DFT results

With r2SCAN+rVV10, we obtain for Li2Br3(ClO4) (#3) a ρ of 2.88 g/cm3, a formation energy ΔE_cp relative to the most competing phases of 102 meV atom⁻¹ and an atomization energy per atom of 2.74 eV atom⁻¹. Calculations on Ca2Pd2Hg (#71) with r2SCAN, for the best-conducting or the mean polarisation yield a lowest plasmon energy ħω_p (highest-conductivity or averaged polarization) of 9.44 eV. Calculations on Ra2SrBr6 (#139) with r2SCAN, of the electrons alone yield a double refraction of 0.007 and an index of refraction of 1.752. With DFT (r2SCAN), we obtain for Cd2B2O5 (P-1) a formation energy of -2.1 eV atom⁻¹. With rev-vdW-DF2, we obtain for Zr2CBr2 MXene a ρ of 5.89 g/cm3, a formation energy ΔE_cp relative to the most competing phases of -108 meV atom⁻¹ and a Fermi-level density of states of 0.24 per eV per atom. Calculations on TaOCl2 (C2/m) with DFT (r2SCAN) yield a high-frequency dielectric constant ε_∞ of 4.74. Calculations on Ti3SnH (#194) with DFT (r2SCAN) yield a theoretical band-gap energy of 0.0 eV. Calculations on Ge2O3 (R-3) with DFT (r2SCAN) yield a ⟨m_h*⟩ (r²SCAN) of 0.84 mₑ, an electron effective mass for density of states calculations of 5.30 mₑ, an electron effective mass in the lightest direction of 1.19 mₑ, a maximum directional electron effective mass of 1.68 mₑ, a CB to CB+1 separation ΔE at the CBM k-point of 0.67 eV and a m*_DOS,h of 0.84 mₑ. Calculations on Au3InSb2 (#189) with a learned potential, harmonic, on a structure that the potential relaxed and DFT didn't yield a wavenumber of the lowest-lying q = 0 optical phonon computed with an ML potential (negative for an unstable mode) of 40 cm⁻¹, a highest Γ-point phonon frequency without LO-TO splitting (machine-learning potential) of 180 cm⁻¹, a MLIP-predicted frequency of the softest cell-doubling mode (negative for an unstable mode) of 26 cm⁻¹, a frequency of the most unstable phonon mode with a machine-learned interatomic potential (negative, or 0 if all modes are stable) of 0 cm⁻¹, a maximum phonon frequency (machine-learning potential) of 180 cm⁻¹ and a mean phonon frequency ⟨ω⟩ (MLIP) of 92 cm⁻¹. With DFT (r2SCAN), we obtain for HfCuSn (P63mc) a ρ of 10.88 g/cm3, a formation energy ΔE_cp relative to the most competing phases of -12 meV atom⁻¹, an atomization energy per atom of 4.80 eV atom⁻¹ and a Fermi-level density of states of 0.33 per eV per atom. Calculations on LiCd2SbTe (R3m) with DFT (r2SCAN) yield a ρ of 5.18 g/cm3, a formation energy ΔE_cp relative to the most competing phases of 77 meV atom⁻¹ and an atomization energy per atom of 2.15 eV atom⁻¹. With r2SCAN+rVV10, we obtain for Eu2SnCl6 (I4/mmm) (remark: the magnetic order is undecided) a net magnetic moment μ of 1.6 μB/atom.